crystal, symmetry, system, functional, remark, result
protolytic elimination of HCl from SiCl(CH₃)₃ + CH₃OH to form Si(CH₃)₃(OCH₃) in the gas phase, -, -, transition-state theory with Eckart tunneling on CCSD(T)//ωB97X-D3(BJ), the same calculation in ωB97M-V missed its lab check on rates, log₁₀ of the rate coefficient in cm³ molecule⁻¹ s⁻¹ at 100 °C in the high-pressure limit -28.4; log₁₀ of the rate coefficient in cm³ molecule⁻¹ s⁻¹ at 200 °C in the high-pressure limit -25.5; log₁₀ of the rate coefficient in cm³ molecule⁻¹ s⁻¹ at 300 °C in the high-pressure limit -23.5; log₁₀ of the rate coefficient in cm³ molecule⁻¹ s⁻¹ at 400 °C in the high-pressure limit -22.2
rutile TiO₂ supercell (8 formula units) with 1 Gd and 1 Ta substituting for Ti atoms, -, "single-domain Cm phase, lowest-energy configuration sampled, clamped at its stress-free lattice, 0 K, parent rutile axes ordered a ≤ b", PBEsol, "the same calculation in r2SCAN+rVV10 missed its lab check; a very soft mode makes the permittivity uncertain along one axis; the cell is polar, so this may be a frozen ferroelectric's response; its symmetry isn't settled; undoped rutile TiO2 comes out much too soft", lower bound on the mean static permittivity 99; lower bound on the static permittivity along a 100; lower bound on the static permittivity along b 100; static relative permittivity along the c axis 93.7
AlMe2Cl on Cl-terminated Ge(100)-(2×1) with one Cl per dimer atom, -, "coverage 0.78 per nm², reacted: split into AlCH3Cl2 (with Cl from the surface, on Cl) and CH3 (on Ge), 1 Al-C bond opened", rev-vdW-DF2//r2SCAN+rVV10, "not checked against measurements; counts from the monomer, though the vapour can be largely dimers; other products may be lower", reactive adsorption energy relative to the gas-phase molecule (negative = exothermic) -1.42 eV
Ru(acac)3* + O* → Ru(CH₃C(O)CHC(CH₂)O)(acac)2* + OH* on Ru(101̄1), -, acac: acetylacetonate, RPBE//rev-vdW-DF2, "this method puts whole depositions too far uphill; close to its periodic image, so may depend on the cell's size", "reaction energy E_rxn, non-interacting separate adsorbates -0.05 eV"
4H-silicon carbide, -, "P atom occupying a Si lattice site adjacent to the N interstitial, 4H polytype, charge +1, spin 1/2, on the quasi-cubic site of Si, about C1 symmetry, nucleus: C with 4 Si at 1.86 to 1.88 Å, 2.83 Å from the atom with the most spin, mean of 2 alike", HSE06, -, A(¹³C) principal value (smallest in magnitude) 10.7 MHz; A(¹³C) principal value (second largest in magnitude) 10.9 MHz; ¹³C hyperfine tensor eigenvalue with the largest absolute value 18.3 MHz; core-polarization contribution to the ¹³C isotropic hyperfine coupling constant -2.05 MHz
Si/h-BN (one atom on a free-standing monolayer with a single N vacancy), -, "the relaxed defect's two sides differ, and one is called the upper, where it lands from above", HSE06-D3(BJ) on r2SCAN+rVV10 geometries, -, net magnetic moment 1 Bohr magnetons; theoretical Γ-point band gap (71-atom sheet supercell) 2.27 eV
gaseous AlH(OSiMe3), -, name: hydrido(trimethylsiloxo)aluminium, ωB97M-V//ωB97X-D3(BJ), -, Al 3p character of the vertically ionized orbital 35 %; Al 3s character of the vertically ionized orbital 34 %; H 1s character of the vertically ionized orbital 14 %; O 2p character of the vertically ionized orbital 8 %; contribution from outside the free atoms' occupied shells to the orbital emptied by vertical ionisation 6 %; root-mean-square radius of the orbital emptied on vertical ionisation 1.8 Å
the gas-phase ion-pair formation e⁻ + SiH2ClI → SiHClI⁺ + H⁻ + e⁻, -, -, ωB97M-V//ωB97X-D3(BJ), not checked against measurements, thermochemical onset at 0 K 10.53 eV
RhCl adsorbed on Rh(111) precovered with 7.9 O per nm², -, 1.01 nm² cell, r2SCAN+rVV10//rev-vdW-DF2, "the same calculation in rev-vdW-DF2 missed its lab check on clean surfaces; the layer rearranges into a higher form than its reference, and a lower one may exist; the search may have missed a lower arrangement of the layer; the slab's lower magnetic state isn't used", "ΔE_f (vs. Rh(s), HCl(g), H₂(g)) 0.87 eV; change in adsorption energy relative to the clean surface (positive = weaker binding) 0.76 eV"
a free-standing (0001) film of 6 cation layers cut from wurtzite (P63mc) AlN, -, "2×2 cell, with 2 × (OH⁻ added on the positive face and H⁺ added on the negative face) per 33 Å² cell", r2SCAN+rVV10, not checked against measurements, average bond length d_avg of N coordinated to 3 metal atoms at the surface with negative polarization charge 1.80 Å; average net Bader charge of N with 3 cation neighbors at the P− surface -2.31 e; mean distance from NH to its 3 neighboring cations at the surface with negative polarization charge 1.89 Å; mean q_Bader of NH bound to 3 cations (P− surface) -1.63 e
gaseous IrO3, -, name: iridium trioxide, CCSD(T)//ωB97X-D3(BJ), not checked against measurements; a large triples correction; spin-contaminated, vertical ionization potential 10.11 eV
amorphous HfO₂ with 6.7 OH/nm², -, "reaction O-H* + HfCp(NMe2)3 → O-Hf(C5H5)(NMe2)2* + HNMe2 (HfCp(NMe2)3 = (cyclopentadienyl)tris(dimethylamido)hafnium) at a full inhibitor layer of ethanethiol (bound by EtSH + OH* → C2H5S* + H2O; 3.3 per nm²), less one molecule per cell,, A = 1.19 nm² per cell", r2SCAN+rVV10, one patch of a glass that a learned potential made, "q_B(reacting O, TS) from Bader charge analysis -1.33 e; q_B(reacting H, TS) from Bader charge analysis 0.56 e; q_B(reacting Hf, TS) from Bader charge analysis 2.42 e; q_B(reacting N, TS) from Bader charge analysis -1.24 e"
gas-phase dissociative electron attachment e⁻ + InMe(OH) → In(OH) + CH3⁻, -, -, r2SCAN-D4//ωB97X-D3(BJ), not checked against measurements, thermochemical onset at 0 K 0.77 eV
pristine W(110), -, "reaction [C2H3O2]* + HfCl4 → Cl* + [C2H3O2]HfCl3* at a full inhibitor layer of acetic acid (bound by AcOH → C2H3O2* + ½ H2; 7.4 per nm²), A = 1.48 nm² per cell", optB88-vdW//r2SCAN+rVV10, not checked against measurements; a chelated product may be lower, adsorbed-product state energy with respect to the isolated reactants -1.11 eV
vapor-phase elimination of atomic O from H₂NO to give NH₂, -, -, PBE0-D3(BJ)//ωB97X-D3(BJ), not checked against measurements, BDE at 0 K 3.96 eV
Si dangling bond with three C neighbors and an added F atom near the polar 4H-SiC/SiO₂ interface in model 2, -, "0.8 Å deep in 4H-SiC, interface 1, Si-face (0001) 4H-SiC/SiO₂", HSE06, one site in one model; shallow levels aren't counted; a lower structure may be missing, thermodynamically stable charge state over the entire 4H-SiC band gap 0.00 e
bond-breaking step that turns adsorbed SiHCl into adsorbed SiCl plus hydrogen adatom on Si/Ti-terminated Ti₅Si₃(0001), -, -, RPBE//rev-vdW-DF2, "the program warned about an electronic state; its magnetic state may differ from rev-vdW-DF2's; the barrier may be too low, as DFT didn't follow the whole path", activation energy from the adsorbed reactant 0.79 eV
Ga2O3, C2/m, "β-gallia-type structure, axes b < c < a, β = 104°, in shear on (001) along [010], other stresses relaxed", r2SCAN, -, strain energy at 14% shear strain 22.2 meV per atom
"Si(100)-(2×1) with two H atoms per dimer, one at each end", -, "Cl atom (bonded to Si of the surface) of reacted ClF3 (split into Cl (on Si) and 3 × F (on Si)), adsorbate coverage of 0.85 per nm²", r2SCAN ΔSCF on r2SCAN+rVV10 geometries, not checked against measurements; other products may be lower, ΔBE(Cl 2p3/2) vs. gas-phase ClF₃ (reference Cl bonded to 3 F) -8.96 eV; initial-state contribution to the chlorine 2p3/2 chemical shift from chlorine with 3 bonded fluorine neighbours in ClF₃ vapour -6.42 eV; final-state relaxation contribution to the Cl 2p3/2 chemical shift from chlorine bonded to 3 fluorine atoms in the free ClF₃ molecule -2.54 eV
wurtzite gallium nitride, #186, "Ge atom occupying a N lattice site, charge 0, spin 1/2, about C1 symmetry, nucleus: N with 4 Ga at 1.93 to 1.97 Å, 3.27 Å from the atom with the most spin", HSE06, -, atomic p spin population ρ_p (PAW sphere) 0.049 electrons
amorphous In2O3, -, "In atom (bonded to 5 O; to 6 O without the defect; 2.52 Å from the defect) at an O vacancy holding one H (charge +1; as H on metal; the missing O was bonded to 4 In; nearest metals In at 1.9 Å, In at 2.2 Å, In at 2.3 Å, In at 2.5 Å and In at 3.7 Å)", LAK on r2SCAN geometries, "such values missed their lab check, which had only other elements; a learned potential made the glass", ¹¹⁵In quadrupolar coupling constant C_Q -278 MHz
amorphous SiO₂ with 4.1 OH/nm², -, "reaction O-H* + Hf(OiPr)4 → O-Hf(OiPr)3* + iPrOH (Hf(OiPr)4 = tetraisopropoxohafnium) at a full inhibitor layer of (dimethylamino)trimethylsilane (bound by SiMe3(NMe2) + H* → SiC3H9* + C2H7N; 2.8 per nm²), less one molecule per cell,, surface cell area 1.45 nm², p = 10 Pa", transition-state theory on rev-vdW-DF2//r2SCAN+rVV10, "not checked against measurements; from a constrained structure, not a true saddle; one patch of a glass that a learned potential made; the slab has a lower form; with estimated vibrations", log10 of the backward rate constant (s⁻¹) at 250 °C 6.5; log10 of the reaction probability per impingement at T = 250 °C -4.5
RuAl(110) + 12.0 H/nm² (adsorbed on the bare surface), -, "removal of one surface atom as AlH3(g), surface area of 1.00 nm² per cell", RPBE//r2SCAN+rVV10, not checked against measurements; an upper bound; r2SCAN+rVV10's magnetism here may be an artefact, "removal energy at the easiest site found, with any ligands taken from the surface 5.46 eV"
a-SiCN:H with 39 at.% H (modeled as Si₃₆N₂₂C₂₈H₅₄), -, "reaction Si-H + H2O → Si-OH + H2 of one molecule with one Si-H bond, for the bond with the lowest-lying transition state identified", r2SCAN on r2SCAN+rVV10 geometries, "barely checked against measurements; the glass is a bond-switching model; probably about 0.2 eV too low, to judge by coupled cluster on molecules", transition-state energy above the molecule's lowest state beside the bond 1.56 eV
PCl₃ on hydroxylated monoclinic ZrO₂(1̄11) with 4.5 bridging OH per nm², -, "coverage 0.75 per nm², reacted: split into PCl (on O) and 2 × Cl (on Zr), 2 P-Cl bonds opened", RPBE-D3//r2SCAN+rVV10, not checked against measurements; other products may be lower, reactive adsorption energy relative to the gas-phase molecule (negative = exothermic) -1.47 eV
vacant O site near the boundary between non-crystalline HfO₂ and non-crystalline InGaZnO₄, -, "2.0 Å into the amorphous InGaZnO4 from interface 2, total charge +1, reaction: H in the O vacancy → the vacancy + H on a nearby anion", HSE06 + transition-state theory with a kT/h prefactor, one path at one site in one model; not checked against measurements, log10(k_rev/s⁻¹) with zero-point energy correction at 125 °C -5.2; log10(k_rev/s⁻¹) with zero-point energy correction at 400 °C 2.4
Al in place of one Pt atom 4.0 Å below the Si-terminated PtSi(011) surface, -, axes b < a < c, rev-vdW-DF2, this method missed its lab check on pure metals, Al_Pt defect formation energy with chemical potentials from solid Al and solid Pt 1.78 eV
gas-phase ligand-exchange reaction CoCl₂ + AlH₃ → CoHCl + AlH₂Cl, -, -, collision-limit rate theory on ωB97M-V//ωB97X-D3(BJ), "not checked against measurements; no saddle was found, and the real rate may be far lower; the pair may be trapped as a complex", "log10 rate constant (upper bound, cm3 molecule-1 s-1, 100 °C, high-P limit) -9.4; log10 rate constant (upper bound, cm3 molecule-1 s-1, 200 °C, high-P limit) -9.3; log10 rate constant (upper bound, cm3 molecule-1 s-1, 300 °C, high-P limit) -9.3; log10 rate constant (upper bound, cm3 molecule-1 s-1, 400 °C, high-P limit) -9.2"
gas-phase reaction SnH3(iBu) → SnH2 + isobutane, -, -, CCSD(T)//PBE0-D3(BJ), not checked against measurements, Δ‡H at 298 K (one step) 215.1 kJ/mol
c-boron nitride, -, Be atom occupying a B lattice site, r2SCAN with HSE06 band edges, a further charge may be stable; this method missed its lab check, highest stable charge state 0.00 e; lowest stable charge state -1 e
the reaction HCl* → Cl* + H* on Al-terminated θ-CuAl2(001) precovered with 9.6 Cl per nm², -, 1.46 nm² cell, harmonic transition-state theory on optB88-vdW//rev-vdW-DF2, the same calculation in rev-vdW-DF2 missed its lab check on clean surfaces' barriers; the surface itself rearranges; an adsorbed state may be short-lived; the layer has a lower arrangement that the search missed; may include a further rebuilding of the surface, "log10 of the site-normalized backward rate constant in s⁻¹ at unit coverages, 300 °C -1.6"
MoSi2, I4/mmm, "Ni migration by the vacancy mechanism, on Si's site, paired with a vacancy of Si", r2SCAN, this method missed its lab check; may not be converged with the cell's size, E_a for diffusion at constant c_v 0.87 eV